Calculated properties

AlOCl in Pmmn
functional: r²SCAN+rVV10
ρ: 2.96 g cm⁻³
energy relative to competing phases: 5 meV/atom
E_coh per atom: 5.32 eV/atom
measured: density = 2.6 g/cm³ (powder, X-ray density, X-ray diffraction)

TcPd9As in Pmmm
functional: r2SCAN
ρ: 11.09 g cm⁻³
energy relative to competing phases: 48 meV/atom
E_coh per atom: 4.31 eV/atom
Fermi-level density of states: 0.61 per eV per atom

ZrSn2S6 in P-31m
functional: r²SCAN+rVV10
ρ: 4.11 g cm⁻³
energy relative to competing phases: 74 meV/atom
E_coh per atom: 4.36 eV/atom

rock-salt PaAs
functional: PBE
ρ: 10.47 g cm⁻³
energy relative to competing phases: -152 meV/atom
E_coh per atom: 6.03 eV/atom
Fermi-level density of states: 1.09 per eV per atom

Au3RhCl6 in R-3
functional: r2SCAN
ρ: 6.37 g cm⁻³
energy relative to competing phases: -4 meV/atom
E_coh per atom: 2.90 eV/atom

CaLu2O4 in Fd-3m
functional: r2SCAN
ρ: 7.20 g cm⁻³
energy relative to competing phases: 36 meV/atom
E_coh per atom: 6.80 eV/atom
measured: CaLu2O4 (CaFe2O4 type, Pnma): density = 8.09 g/cm³ (single crystal, X-ray diffraction)

LaOs2RhB2 in Cmmm
functional: r2SCAN
ρ: 12.95 g cm⁻³
energy relative to competing phases: 76 meV/atom
E_coh per atom: 6.79 eV/atom
Fermi-level density of states: 0.52 per eV per atom

BaLaGa in Cmcm
functional: r²SCAN+rVV10
ρ: 4.97 g cm⁻³
E_coh per atom: 3.55 eV/atom

PbZr3Si4O16 in P-4m2
functional: r²SCAN+rVV10
ρ: 5.32 g cm⁻³
energy relative to competing phases: 25 meV/atom
E_coh per atom: 6.67 eV/atom

PaPt in Pm-3m
functional: PBE
ρ: 16.40 g cm⁻³
energy relative to competing phases: 166 meV/atom
E_coh per atom: 6.99 eV/atom
Fermi-level density of states: 2.07 per eV per atom

Re2Os2Ir in R-3m
functional: r2SCAN
ρ: 21.94 g cm⁻³
energy relative to competing phases: 60 meV/atom
E_coh per atom: 7.81 eV/atom
Fermi-level density of states: 0.55 per eV per atom

UTaO5F in P-1
functional: r²SCAN+rVV10
ρ: 7.44 g cm⁻³
E_coh per atom: 6.92 eV/atom